{"compound": "ZnGeSi2O7", "space_group": "#5", "method": "MACE-MPA-0 (machine-learned potential)", "formation energy [eV per atom]": -2.33}
{"compound": "Sn4PtSe10", "space_group": "#164", "method": "PET-OMAD-S (machine-learned potential)", "remark": "doubtful: it includes the strain energy of another functional's geometry", "formation energy [eV per atom]": -0.36}
{"compound": "Au2GeS3", "space_group": "#43", "method": "PET-OMat-S (machine-learned potential)", "formation energy [eV per atom]": -0.10}
{"compound": "Cd3Y2In3", "space_group": "P-6m2", "method": "DFT (LDA)", "remark": "doubtful: it includes the strain energy of another functional's geometry", "formation energy [eV per atom]": -0.12}
{"compound": "In3Na5O4", "space_group": "#12", "method": "DFT-PBE", "formation energy [eV per atom]": -0.88}
{"compound": "Tm2SmNi4Ga4", "space_group": "Immm", "method": "DFT-PBE", "formation energy [eV per atom]": -0.56}
{"compound": "In2PSb", "space_group": "P3m1", "method": "DFT-PBE", "formation energy [eV per atom]": -0.11}
{"compound": "InB3N4", "space_group": "Imm2", "method": "r2SCAN+rVV10", "formation energy [eV per atom]": -0.19}
{"compound": "HfVSi2", "space_group": "#31", "method": "DFT (LDA)", "formation energy [eV per atom]": -0.65}
{"compound": "LiZrC4", "space_group": "P-1", "method": "DFT-PBEsol", "formation energy [eV per atom]": 0.33}
{"compound": "Ga4NSb3", "space_group": "#38", "method": "PET-OMAD-S (machine-learned potential)", "formation energy [eV per atom]": 0.06}
{"compound": "In2O3", "space_group": "#12", "method": "DFT-PBEsol", "formation energy [eV per atom]": -1.52, "experiment": "In2O3 (cubic, Ia-3): formation enthalpy -925.79 kJ/mol (298.15 K)"}
{"compound": "Mn4Te3Se", "space_group": "#221", "method": "SevenNet-l3i5 (machine-learned potential)", "remark": "not the ground state", "formation energy [eV per atom]": -0.13}
{"compound": "CaNi5", "space_group": "#191", "method": "DFT-PBE", "formation energy [eV per atom]": -0.11}
{"compound": "PbGeNAs", "space_group": "#156", "method": "DFT-PBEsol", "remark": "doubtful: it includes the strain energy of another functional's geometry", "formation energy [eV per atom]": 0.17}
{"compound": "CrGa4", "space_group": "#229", "method": "MS2", "formation energy [eV per atom]": -0.11}
{"compound": "ZnN4H8Br2", "space_group": "#12", "method": "PET-MAD-S 1.6 (machine-learned potential)", "formation energy [eV per atom]": -0.39}
{"compound": "Tl2FeO2", "space_group": "Ibam", "method": "PBE+U", "formation energy [eV per atom]": -0.98}
{"compound": "Mn2NiZnAl4", "space_group": "#47", "method": "PET-OMat-S (machine-learned potential)", "formation energy [eV per atom]": -0.30}
{"compound": "Hf2TiC3", "space_group": "#164", "method": "DFT-PBE", "formation energy [eV per atom]": -0.92}
{"compound": "LiPdGa2", "space_group": "#225", "method": "WC", "formation energy [eV per atom]": -0.53}
{"compound": "W4Ta3", "space_group": "I4mm", "method": "MACE-MPA-0 (machine-learned potential)", "formation energy [eV per atom]": 0.27}
{"compound": "CsAgF3 perovskite", "space_group": "I4/mcm", "method": "SevenNet-0 (machine-learned potential)", "formation energy [eV per atom]": -1.85}
{"compound": "Cr4ZrVC4", "space_group": "#12", "method": "PET-OMat-S (machine-learned potential)", "formation energy [eV per atom]": -0.21}